{"formula": "VMoC", "sg": "P21/c", "xc": "r2SCAN", "magnetic moment [Bohr magnetons per atom]": 0.00}
{"formula": "Mg2BeO3", "sg": "C2/c", "xc": "r2SCAN", "formation energy from the elements [eV per atom]": -2.84}
{"formula": "RuInAs2", "sg": "P2_1/c", "xc": "r2SCAN+rVV10", "density [g/cm^3]": 7.97, "energy above the lowest-energy combination of other phases [meV atom⁻¹]": 78, "crystal binding energy relative to isolated atoms [eV per atom]": 4.19, "Fermi-level density of states [per eV per atom]": 0.14}
{"formula": "Hg4Po3Te", "sg": "P3_121", "case": "(0001)-oriented surface", "xc": "r2SCAN+rVV10", "surface energy per unit area [J m-2]": 0.35}
{"formula": "Ni3Cu3Te", "sg": "C2/m", "xc": "r2SCAN", "mean atomic volume [A^3/atom]": 13.9}
{"formula": "InGaAs2", "sg": "I-42d", "xc": "r2SCAN+rVV10", "magnetic moment [Bohr magnetons per atom]": 0.00}
{"formula": "Zr3NbNi2", "sg": "Fd-3m", "case": "(100) surface, no spin", "xc": "r2SCAN", "surface energy per unit area [J m-2]": 2.10}
{"formula": "Zn2MnWS6", "sg": "P-3", "xc": "r2SCAN+rVV10", "remark": "the magnetic order is undecided", "magnetic moment [Bohr magnetons per atom]": 0.08}
{"formula": "HgCrO4", "sg": "P2_1/c", "xc": "r2SCAN", "mean atomic volume [A^3/atom]": 14.8}
{"formula": "TiGeMoO6", "sg": "Pc", "xc": "HSE06", "maximum local magnetic moment [Bohr magnetons]": 0.60, "μ0M [T]": 0.00}
{"formula": "Pb2Sb", "sg": "P-3m1", "case": "NM calculation", "xc": "r2SCAN+rVV10", "mean atomic volume [A^3/atom]": 32.1}
{"formula": "KGd4H3Br8", "sg": "P2_1/m", "xc": "r2SCAN", "formation energy from the elements [eV per atom]": -1.70}
{"formula": "LiMoN2", "sg": "P6_3/mmc", "xc": "r2SCAN", "mean atomic volume [A^3/atom]": 9.5}
{"formula": "Au2Ga3Al", "sg": "C222_1", "case": "(310)-oriented surface", "xc": "r2SCAN", "workfunction [eV]": 4.50}
{"formula": "Th4FeCoC4H2", "sg": "Pmmm", "xc": "r2SCAN", "elastic shear modulus [GPa]": 80, "modulus of elasticity in tension [GPa]": 202}
{"formula": "CaNiO2", "sg": "Fd-3m", "xc": "r2SCAN+U", "magnetic moment [Bohr magnetons per atom]": 0.50}
{"formula": "RbCuCoO2", "sg": "Fmmm", "xc": "r2SCAN+U", "density [g/cm^3]": 4.53, "energy above the lowest-energy combination of other phases [meV atom⁻¹]": 71}
{"formula": "SrMnN", "sg": "Cmcm", "xc": "r2SCAN", "compression modulus [GPa]": 50}
{"formula": "Fe2SBr2", "sg": "C2/m", "xc": "r2SCAN", "maximum local magnetic moment [Bohr magnetons]": 3.39, "μ0M [T]": 0.00, "magnetic energy difference ΔE = E_other − EFM (lowest-energy other order) [meV per magnetic atom]": -126}
{"formula": "TiNbSe2", "sg": "P6_3/mmc", "case": "double counting: fixed, bands: pbesol, kelvin: 600", "xc": "PBEsol+DMFT at 600 K with a fixed double counting, paramagnetic", "band gap of the paramagnetic state from DMFT [eV]": 0.0, "DMFT mass enhancement": 1.23, "linear specific-heat coefficient γ (DMFT, per f.u.) [mJ/(mol K²)]": 7.1, "max. long-lived local moment mz (DMFT, PM phase) [Bohr magnetons]": 0.23, "maximum DMFT instantaneous local moment √⟨m_z²⟩ [Bohr magnetons]": 1.73}
{"formula": "ScAlTiO5", "sg": "P4/nmm", "xc": "r2SCAN", "density [g/cm^3]": 3.48, "energy above the lowest-energy combination of other phases [meV atom⁻¹]": 263, "crystal binding energy relative to isolated atoms [eV per atom]": 6.54}
{"formula": "MgZrSe3", "sg": "Fddd", "xc": "r2SCAN+rVV10", "density [g/cm^3]": 4.91, "energy above the lowest-energy combination of other phases [meV atom⁻¹]": 76, "crystal binding energy relative to isolated atoms [eV per atom]": 4.64}
{"formula": "Mn3Au", "sg": "P6_3/mmc", "xc": "r2SCAN", "formation energy from the elements [eV per atom]": -0.18}
{"formula": "MgFeAs", "sg": "P4/nmm", "xc": "PBEsol", "elastic shear modulus [GPa]": 54, "modulus of elasticity in tension [GPa]": 140}
{"formula": "In3C2", "sg": "P-1", "xc": "r2SCAN", "density [g/cm^3]": 5.93, "crystal binding energy relative to isolated atoms [eV per atom]": 4.46, "Fermi-level density of states [per eV per atom]": 0.28}
{"formula": "FeZrO2(O2)", "sg": "Pc", "xc": "r2SCAN+U", "maximum local magnetic moment [Bohr magnetons]": 3.42, "μ0M [T]": 0.00, "magnetic energy difference ΔE = E_other − EFM (lowest-energy other order) [meV per magnetic atom]": -10}
{"formula": "Ba4Sr2Ir3Ta3O18", "sg": "P-3m1", "xc": "HSE06", "calculated band gap [eV]": 3.32}
{"formula": "Al2O2(CO3)", "sg": "Pca21", "xc": "r2SCAN+rVV10", "formation energy from the elements [eV per atom]": -2.63}
{"formula": "K2MnBr4Cl2", "sg": "C2/m", "xc": "r2SCAN+U+rVV10", "mean atomic volume [A^3/atom]": 27.6}
{"formula": "Au5SbS4", "sg": "P-1", "xc": "r2SCAN+rVV10", "density [g/cm^3]": 8.97, "energy above the lowest-energy combination of other phases [meV atom⁻¹]": 36, "crystal binding energy relative to isolated atoms [eV per atom]": 3.51}
{"formula": "NbO(PO4)", "sg": "I-4m2", "case": "(332)-oriented surface", "xc": "r2SCAN", "remark": "perhaps lowered by a distortion", "surface energy per unit area [J m-2]": 1.28}
{"formula": "MgOs2O6", "sg": "Pbcn", "xc": "r2SCAN", "maximum local magnetic moment [Bohr magnetons]": 1.00, "μ0M [T]": 0.00}